First-principles data

Task: estimate the GGA-PBE result for TaCl3 [C2/m].
Answer: spin magnetic moment of Ta 0.00 μ_B

Task: estimate the HSE06+D3 result for hexagonal TaFe2 [P63/mmc, hexagonal].
Answer: spin magnetic moment of Ta 0.50 μ_B and spin magnetic moment of Fe 2.98 μ_B

Q: What does r2SCAN+D3 give for TaMn2 Laves phase?
A: The spin magnetic moment of Ta is 0.01 μ_B and the spin magnetic moment of Mn is 2.64 μ_B.